First-principles data

Task: estimate the DFT (r2SCAN) result for ordered Na0.5Li1.5SrTe2 (Cm).
Answer: min. optical phonon freq. at Γ (imag. as negative) 52.35 cm^-1, mean electronic dielectric constant ε∞ 4.811 and directionally averaged long-wavelength refractive index 2.193

Task: estimate the DFT (r2SCAN) result for ordered Ga0.75Al0.25P0.5As0.5 (R3m).
Answer: min. optical phonon freq. at Γ (imag. as negative) 58.35 cm^-1, average lattice thermal conductivity at 300 K 36.82 W/mK, κL (⊥ c, 300 K) 42.40 W/mK and isotopically pure lattice thermal conductivity κ_pure at 300 K, averaged over x, y and z 37.84 W/mK